First-principles data

a freestanding ($\bar{1}$11)-oriented monoclinic HfO$_{2}$ (P21/c) thin film with a thickness of 8 cation layers (without adsorbed species) was studied in one-shot HSE06 on r2SCAN+rVV10 orbitals and geometries (remark: this method missed its lab check; the k-mesh can miss a band edge), where its ionisation energy (from the bulk band edge, mean of both faces) equals 8.03 eV.
3C-SiC (space group F-43m) doped with 3.0×10²¹ cm⁻³ Sn occupying 6.25% of the Si sites (neutral dopants in a periodic supercell, undoped r2SCAN lattice parameters, without SOC) was studied in HSE06 on r2SCAN geometries (remark: not checked against measurements), where its shift of the valence band edge on doping (aligned at the host's cores) equals 0.016 eV, its spectral weight kept by the valence band edge equals 91 %, its share of the valence band edge on Sn equals 5.0 %, its shift of the conduction band edge on doping (aligned at the host's cores) equals 0.018 eV, its spectral weight kept by the conduction band edge equals 96 % and its share of the conduction band edge on Sn equals 7.9 %.
Within r2SCAN, polar Pca2₁ HfO$_{2}$ with cation-site fractions of 3.12% Y and 3.12% Ta (fully relaxed, one Hf$_{30}$YTaO$_{64}$ special quasirandom structure (SQS), single-domain, x_1 along the long axis and x_3 along P, with P referenced to fluorite) (remark: not checked against measurements) is found to have a piezoelectric constant e33 of -1.31 C/m², a piezoelectric constant e31 of -1.94 C/m², a piezoelectric constant e32 of -1.48 C/m², a piezoelectric constant e15 of -0.30 C/m² and a piezoelectric constant e24 of 0.64 C/m².
Ru thermal ALD on Ru(0001) with RuOF$_{4}$ as the precursor and NH$_{3}$ as the co-reactant (doses: 10 Pa for 2 s then 100 Pa for 10 s, with 5 s purges) was studied in a mean-field microkinetic model on RPBE//rev-vdW-DF2 (worse than guessing on published processes) (remark: this model missed its lab check; no growth of Ru, with solid RuO2 favoured; that may be false, as this functional puts deposition too far uphill), where its net Ru growth per cycle (100 °C) equals 0.00 atoms/nm² and its net Ru growth per cycle (200 °C) equals 0.00 atoms/nm².
Within r2SCAN, a Zn atom (bonded to 4 O; 3.92 Å from the defect) at an O vacancy holding two H (charge +2; as one H on metal and a hydroxyl; the missing O was bonded to 4 Zn; nearest metals Zn at 2.0 Å, Zn at 2.3 Å, Zn at 2.3 Å, Zn at 2.3 Å and Zn at 3.5 Å) in non-crystalline In–Ga–Zn oxide with [In]:[Ga]:[Zn] = 1:1:4 (remark: such values missed their lab check; a learned potential made the glass) is found to have a quadrupole coupling C_Q of ⁶⁷Zn of -16.3 MHz and a field-gradient asymmetry η of 0.47.
An ordered monolayer of the thiol C12H26S (R-SH → RS* + ½ H2, R = dodecyl) on bare W(110) was studied in optB88-vdW on rev-vdW-DF2 geometries (remark: not checked against measurements; a small difference, which magnifies errors), where its reaction energy per added molecule (on going from 3.54 to 4.04 per nm², negative if favourable) equals -3.6 eV and its reaction energy per added molecule (on going from 4.04 to 4.72 per nm², negative if favourable) equals -3.7 eV.
Within ωB97X-D3(BJ), gaseous Si(OEt)4⁺ (doublet, cation of: tetraethoxysilane (TEOS)) is found to have a zero-point energy of 7.780 eV.
Within PBEsol on HSE06+D3(BJ) geometries, interstitial H (charge +1; 0.2 Å into the amorphous HfO2 from the interface; nearest its centre are H at 0.0 Å, O at 1.0 Å and S at 2.0 Å) in a stack of a-HfO$_{2}$ on monolayer MoS$_{2}$ (remark: atoms' shifts narrowly missed their lab check; one small model of the interface) is found to have an initial-state O 1s binding-energy shift caused by the defect (one atom 1.0 Å from the defect's centre) of 1.68 eV, an initial-state S 2p binding-energy shift caused by the defect (one atom 2.0 Å from the defect's centre) of 0.31 eV, an initial-state Hf 4f binding-energy shift caused by the defect (one atom 2.7 Å from the defect's centre, the lower in value of 2 sorts there) of 0.44 eV, an initial-state Hf 4f binding-energy shift caused by the defect (one atom 2.7 Å from the defect's centre, the higher in value of 2 sorts there) of 0.53 eV, an initial-state S 2p binding-energy shift caused by the defect (one atom 2.9 Å from the defect's centre) of 0.15 eV and an initial-state S 2p binding-energy shift caused by the defect (one atom 3.0 Å from the defect's centre) of 0.15 eV.
Within r2SCAN on HSE06 geometries, an As atom occupying an O lattice site (As$_\text{O}$) in monoclinic zirconium dioxide (charge +2, spin 1/2, on the O site with 3 Zr at a mean 2.09 Å, about C1 symmetry, nucleus: O with 3 Zr at 2.04 to 2.15 Å, 2.67 Å from the atom with the most spin) (remark: this charge is never the stable one) is found to have a quadrupole coupling eQVzz/h of ¹⁷O of -0.71 MHz and a net spin on the atom (in its Voronoi cell) of 0.043 electrons.
Within PBE0-D3(BJ)/SMD//B3LYP-D4 with 12 explicit outer waters, the reaction [Cu(H$_{2}$O)$_{4}$]⁺ + N$_{2}$H$_{4}$ ⇌ [Cu(N$_{2}$H$_{4}$)(H$_{2}$O)$_{3}$]⁺ + H$_{2}$O in aqueous solution (ligand, in any protonation state: hydrazine) (remark: the same calculation in ωB97M-V/SMD missed its lab check; the method's mean absolute error on like measurements is 2.2 log units) is found to have a log10 of the binding constant at 25 °C of 5.6.
the aqueous cleavage of the Si-O bond of Si(OSiH3)2(CH3)-OSiH3 (a cluster model of a low-k organosilicate) by NH2O⁻ (3 further explicit waters, etchant at 1 mol/L, associative path) was studied in LC-ωPBE-D3(BJ)/SMD//B3LYP-D4 (remark: this method missed its lab check; the change with temperature is unreliable), where its log10 of the Eyring rate per bond in s⁻¹ (80 °C, 1 mol/L of etchant) equals 3.6.
Within r2SCAN+rVV10, the band of the antisymmetric Si-O stretch of O bonded to two Si (the lower in wavenumber of 2 such; one mode per cell) at the reacting site after the step O-H* + O-SiH3* → (O)2SiH2* + H2 (earlier: SiH3(NiPr2) binds at O-H and loses NiPr2 as HNiPr2) on amorphous SiO$_{2}$ with 4.1 OH/nm² (1.5 nm² supercell) (remark: one small patch, and a learned potential made the glass; the product may have lower forms) is found to have a mean length of the stretching bonds of 1.634 Å, a Cartesian force constant between the bond's two atoms (along the bond) of 24.2 eV/Å² and a share of the named motion in the band of 62 %.
germanium-alloyed rutile TiO$_{2}$ containing 1 Ge in place of Ti per 8 formula units ((101) epi layer, fully strained to MoO$_{2}$, sp. gr. P1, a, b, c directions of the ideal rutile cell) was studied in r2SCAN+rVV10 (remark: not checked against measurements; undoped rutile TiO2 comes out much too soft; includes local shifts around the defects), where its mean polar displacement of Ti along a equals 0.016 Å, its mean polar displacement of Ti along b equals 0.028 Å and its mean polar displacement of Ti along c equals 0.002 Å.
Within HSE06 ΔSCF on r2SCAN geometries, an O atom (neighbours Ga at 1.82 Å (which has 4 O), Ga at 1.84 Å (4 O), Zn at 1.97 Å (3 O); 2.66 Å from the defect) at an O vacancy (charge 0; the missing O was bonded to 2 Ga and 2 Zn; nearest metals Ga at 1.2 Å, Zn at 1.8 Å, Zn at 1.9 Å, Ga at 2.6 Å and Ga at 2.9 Å) in amorphous InGaZnO4 of low density (5.53 g/cm³) (remark: not checked against measurements; a learned potential made the glass) is found to have a core-level O 1s binding-energy shift (relative to its element's mean in the defect-free film) of 0.79 eV.
Within r2SCAN, an O atom (bonded to 1 In and 3 Zn; 3.07 Å from the defect) at an O vacancy holding one H (charge -1; as H on metal; the missing O was bonded to 2 Ga and 1 Zn; nearest metals Zn at 1.9 Å, Ga at 2.0 Å, Ga at 2.7 Å, Ga at 3.2 Å and In at 3.4 Å) in non-crystalline In–Ga–Zn oxide with [In]:[Ga]:[Zn] = 1:3:2 (remark: such values missed their lab check; a learned potential made the glass; metals trap two of the electrons, and in HSE06 such forms are almost never as stable as charge +1) is found to have a quadrupole coupling C_Q of ¹⁷O of 2.00 MHz and a field-gradient asymmetry η of 0.48.
a shorted FeCAP made of (111)-oriented Pca21 Hf$_{0.5}$Zr$_{0.5}$O$_{2}$ and Ru(0001) electrodes (6 cation planes thick, ordered alloy, hcp Ru strained to fit the film, abrupt single-domain model, polarization counted from cubic fluorite, polarized from bottom to top, with one added O atom just above cation plane 1 from the bottom (by its place in the cubic fluorite), one per 45 Å², neutral cell, planes counted from the interface that the polarization points away from) was studied in r2SCAN+rVV10 (remark: not checked against measurements; the defect is spread over several sites), where its out-of-plane polar cation-anion offset in cation plane 1 equals 0.34 Å, its out-of-plane polar cation-anion offset in cation plane 2 equals 0.15 Å, its out-of-plane polar cation-anion offset in cation plane 3 equals 0.14 Å, its out-of-plane polar cation-anion offset in cation plane 4 equals 0.15 Å, its out-of-plane polar cation-anion offset in cation plane 5 equals 0.15 Å and its out-of-plane polar cation-anion offset in cation plane 6 equals 0.19 Å.
the gas-phase dissociative electron attachment e⁻ + Hdmpd → CH3CCHC(CH2)CH3⁻ + CH3 (parent molecule: 2,4-dimethyl-1,3-pentadiene) was studied in PBE0-D3(BJ)//ωB97X-D3(BJ) (remark: not checked against measurements), where its thermochemical threshold energy at 0 K equals 3.10 eV.
Within r2SCAN, a freestanding 0.96-nm-diameter nanowire oriented along the [0001] direction of molybdenum phosphide (P$\bar{6}$m2) (16-atom Mo$_{8}$P$_{8}$ repeat unit, axial transport at 300 K) (remark: not checked against measurements; magnetic here, unlike the bulk, perhaps spuriously; functionals differ widely on its moments) is found to have a ballistic conductance of 3.54 G₀, a ballistic conductance per cross-sectional area of 0.378 ×10¹⁵ S/m², a ratio to the bulk's ballistic conductance per area of 0.514, a ratio to the bulk's conductivity (at the same constant relaxation time) of 0.291 and a share of the ballistic conductance in the majority spin channel of 68 %.
A Sr atom occupying a C lattice site (Sr$_\text{C}$) in 3C-silicon carbide (chemical potentials referenced to the elemental phases) was studied in rev-vdW-DF2 with HSE06 band edges (remark: not converged with the cell's size; not checked against measurements), where its formation energy with Fermi level in mid gap equals 9.74 eV and its most stable charge with Fermi level in mid gap equals 2 e.
The reaction Ti(HCOO)* + HCOOH(g) → Ti(HCOO)2* + H* (on O) at a top Ti atom (originally bonded to 5 O) on bare anatase TiO$_{2}$(101) (surface unit cell of 1.55 nm²) was studied in RPBE//r2SCAN+rVV10 (remark: not checked against measurements; a state may be metastable), where its reaction energy of the ligand's uptake equals 0.09 eV.
Within ωB97M-V/SMD//B3LYP-D4, the aqueous cleavage of the Si-O bond of Si(OH)-O at a corner of the cage Si4O6, whose other corners bear H (a cluster model of SiO2) by F⁻ (with 3 extra explicit water molecules and 1 M etchant, via an associative route) (remark: this method missed its lab check; the change with temperature is unreliable) is found to have a Gibbs energy barrier at 80 °C (largest rise from the reactants or any minimum reached first) of 42.9 kJ/mol and a log10 of the Eyring rate per bond in s⁻¹ (80 °C, 1 mol/L of etchant) of 6.5.
Within r2SCAN+rVV10, a short-circuited Pt(001)/BaTiO$_{3}$(001)/Pt(001) capacitor with a tetragonal P4mm film (17 cation planes thick, ending in TiO2, fcc Pt strained to fit the film, abrupt single-domain model, planes counted from the interface that the polarization points away from) (remark: not checked against measurements) is found to have a density of states at the Fermi level in cation plane 7 of 0.0024 per eV per cation, a density of states at the Fermi level in cation plane 8 of 9.3e-05 per eV per cation, a density of states at the Fermi level in cation plane 9 of 0.012 per eV per cation, a density of states at the Fermi level in cation plane 10 of 0.00038 per eV per cation, a density of states at the Fermi level in cation plane 11 of 0.049 per eV per cation and a density of states at the Fermi level in cation plane 12 of 0.0012 per eV per cation.
Within HSE06, an O atom (bonded to 2 Si at 1.60 to 1.64 Å with an angle of 146°; 3.2 Å from the defect's centre; 0.8 Å into the amorphous SiO2 from the interface) at a Si dangling bond (backed by two Si and one Ge, a model of the Pb1 centre) (charge -1; 0.7 Å into the Si0.75Ge0.25 from the interface) in a stack of SiO$_{2}$/strained-Si$_{0.75}$Ge$_{0.25}$(001) (in-plane lattice constant of Si) (remark: one small model of the interface; the alloy is an ordered stand-in) is found to have an intrinsic-atomic-orbital (IAO) charge of O (ground state) of -0.92 e.
The band of the Si-Cl stretch of Cl bonded to Si (mixed with the motion of the slab's own bonds; one mode per cell) at the reacting site after the step Si-H* + HfCl4 → Si-Cl* + HfHCl3 on Si(100)-(2×1):H with one H bonded to each Si of every dimer (1.2 nm² supercell) was studied in PBEsol (remark: not checked against measurements; the product may have lower forms; rough, from few k-points), where its infrared intensity (per cell, summed over both in-plane directions) equals 16 km/mol.
Within B2GP-PLYP-D3(BJ)//ωB97X-D3(BJ), gaseous Sb(NMe2) (name: (dimethylamido)antimony) (remark: not checked against measurements) is found to have an anion vertical detachment energy of 0.99 eV.
Within PBEsol (partly with r2SCAN force constants) + T-matrix and Boltzmann transport, a H atom occupying a N lattice site (H$_\text{N}$) in boron nitride (F$\bar{4}$3m) (q = +1, 1 unpaired spin, defect density 1e20 cm⁻³, without phonon-carrier scattering) (remark: the same calculation in r2SCAN missed its lab check on dopants that give free carriers; the defect's scattering is probably a little low; leaves out scattering by the defect's spin or reorientation; from a small supercell, whose images affect the defect strongly) is found to have a lattice thermal conductivity at 300 K (free paths limited by boundaries to 20 nm) of 51.4 W/(m K), a lattice thermal conductivity at 300 K (free paths limited by boundaries to 100 nm) of 110 W/(m K) and a lattice thermal conductivity at 300 K (free paths limited by boundaries to 1000 nm) of 182 W/(m K).
Within PBE0-D3(BJ), the gas-phase reaction PH2(NiPr2) → PH + HNiPr2 is found to have a magnitude of the transition state's imaginary frequency of 1528 cm-1, a P-H distance in the transition state (breaking bond) of 1.567 Å, a P-N distance in the transition state (breaking bond) of 1.898 Å and a N-H distance in the transition state (forming bond) of 1.322 Å.
Within ωB97M-V//ωB97X-D3(BJ), gaseous (CH3)2CC(OH)CHC(O)C(CH3)3 (remark: not checked against measurements) is found to have an adiabatic electron affinity of 1.87 eV.
Within ωB97M-V/SMD//B3LYP-D4, neutral Si–Ge bond hydrolysis in SiH(SiH$_{3}$)$_{2}$–GeH$_{3}$ (SiGe cluster model) in water (+3 explicit H2O, pure H2O, direct, no adduct) (remark: this method missed its lab check; in ωB97M-V/SMD it lies below a neighboring minimum, so is no barrier from that side) is found to have a Gibbs energy of the second transition state relative to the separated reactants (H transfer, 25 °C) of 128.8 kJ/mol.
Within B2GP-PLYP-D3(BJ)//ωB97X-D3(BJ), the gas-phase dissociation MgH(OMe) → Mg(OMe) + H (remark: not checked against measurements) is found to have a bond dissociation energy at 0 K of 2.86 eV.
Within TASK on r2SCAN+rVV10 geometries, phosphorus-doped 2H-WS$_{2}$ (P63/mmc) at a doping level of 3.7×10²⁰ atoms/cm³ (1% S-site substitution) (non-SOC calculation, bulk layered phase, ordered array of charge-neutral dopants, undoped lattice constants from r2SCAN+rVV10) (remark: not checked against measurements) is found to have a dopant scattering potential for holes (rms matrix element times cell volume, between states 0.46 Å⁻¹ apart and 0.34 eV from the band edge) of 150 eV Å³.
Within r2SCAN+rVV10//rev-vdW-DF2, CH$_{2}$CHCH(ads) → C$_{2}$H$_{2}$(ads) + CH$_{2}$(ads) on RhSi(011) with Si termination, MnP structure type, axes b < a < c (remark: not checked against measurements) is found to have a reaction energy (each species adsorbed separately) of 0.65 eV.